Computed values

| Crystal | Case | Method | Remark | Result |
|---|---|---|---|---|
| the reaction NH2* → NH* + H* on Ru(0001) precovered with 9.8 NH per nm² | 1.02 nm² cell | RPBE//rev-vdW-DF2 | the barrier may be too high, as the path starts above the reactants' lowest state | reverse Ea relative to isolated adsorbed products 1.04 eV; transition-state destabilisation relative to the clean surface, both energies referenced to the gas (positive = less stable) 1.48 eV |
| the reaction C2* → 2 C* on Mo(110) precovered with 10.7 O per nm² | 1.12 nm² cell | r2SCAN+rVV10//rev-vdW-DF2 | the same calculation in rev-vdW-DF2 missed its lab check on clean surfaces' barriers; the layer has a lower arrangement that the search missed; the layer rearranges into a higher form than its reference, and a lower one may exist | reverse Ea relative to isolated adsorbed products 2.44 eV; transition-state destabilisation relative to the clean surface, both energies referenced to the gas (positive = less stable) 1.04 eV |
| reaction HCl* → Cl* + H* on Si-terminated C54-TiSi2(111) precovered with 7.3 Cl per nm² | A = 1.36 nm² | rev-vdW-DF2 | this method missed its lab check on clean surfaces' barriers; the surface itself rearranges; an adsorbed state may be short-lived; the layer has a lower arrangement that the search missed; counts from the reactant's rearranged layer; the top may be too high, as its layer is in a higher form than the reactant's; may include a further rebuilding of the surface | reverse Ea relative to isolated adsorbed products 1.32 eV |
| Langmuir–Hinshelwood step H2* + Cl* → HCl* + H* on the (111) surface of Rh precovered with 4.0 Cl per nm² | A = 1.01 nm² | rev-vdW-DF2 | this method missed its lab check on clean surfaces' barriers; an adsorbed state may be short-lived; a stray imaginary mode, so a lower structure may lie near; DFT didn't follow the whole path; the top lies below the separated reactants or products | reverse Ea relative to isolated adsorbed products -0.23 eV |
| decomposition of adsorbed HI to H and I adatoms on Si-terminated tetragonal-phase MoSi2(112) already carrying 14.5 O adatoms per square nanometer | A = 1.24 nm² | r2SCAN+rVV10//rev-vdW-DF2 | the same calculation in rev-vdW-DF2 missed its lab check on clean surfaces' barriers; the surface itself rearranges; the layer has a lower arrangement that the search missed; may include a further rebuilding of the surface; the products may have a lower form, or attract | reverse Ea relative to isolated adsorbed products 1.65 eV |
| reaction Sc(cyclo[CCHCHCHCH])* → Sc* + cyclo[CCHCHCHCH]* on Al/Sc-terminated Al3Sc(111) precovered with 13.8 Al per nm² | A = 1.16 nm² | rev-vdW-DF2 | this method missed its lab check on clean surfaces' barriers; DFT didn't follow the whole path | reverse Ea relative to isolated adsorbed products 0.41 eV; transition-state destabilisation relative to the clean surface, both energies referenced to the gas (positive = less stable) 0.75 eV |
| SiHCl3* dissociation to SiCl3* and H* on the Co/Si-terminated CoSi(100) surface at a preadsorbed O coverage of 7.7 nm⁻² | A = 1.17 nm² | r2SCAN+rVV10//rev-vdW-DF2 | the same calculation in rev-vdW-DF2 missed its lab check on clean surfaces' barriers; the surface itself rearranges; the energy of spin polarization is rev-vdW-DF2's; the layer rearranges into a lower form than its reference; an adsorbed state may be short-lived; the layer has a lower arrangement that the search missed; counts from the reactant's rearranged layer; the barrier may be too low, as DFT didn't follow the whole path; the slab's lower magnetic state isn't used | reverse Ea relative to isolated adsorbed products 1.86 eV |
| reaction H2* + Cl* → HCl* + H* on Ir(111) precovered with 5.8 I per nm² | A = 1.03 nm² | rev-vdW-DF2 | this method missed its lab check on clean surfaces' barriers | reverse Ea relative to isolated adsorbed products 0.64 eV |
| reaction SiH3Cl* → SiH3* + Cl* on Si-terminated NiSi2(111) precovered with 3.3 (EtCp) per nm² | A = 1.54 nm² | RPBE//rev-vdW-DF2 | the layer rearranges into a lower form than its reference; the layer has a lower arrangement that the search missed; the barrier may be too high, as the path starts above the reactants' lowest state; the surface itself rearranges; the search may have missed a lower arrangement of the layer | reverse Ea relative to isolated adsorbed products 1.22 eV |
| reaction SiH2Cl2* → SiH2Cl* + Cl* on Ni/Si-terminated NiSi(111) precovered with 1.9 acac per nm² | 1.54 nm² cell, acac: acetylacetonate | RPBE//rev-vdW-DF2 | - | reverse Ea relative to isolated adsorbed products 1.23 eV; ETS − E(gas-phase reactant) 0.73 eV |
| AlH(CH3)2* dissociation to Al(CH3)2* and H* on the Al/Ni-terminated NiAl(110) surface at a preadsorbed CO coverage of 8.5 nm⁻² | A = 0.94 nm² | RPBE//rev-vdW-DF2 | the products may have a lower form, or attract | reverse Ea relative to isolated adsorbed products 0.77 eV |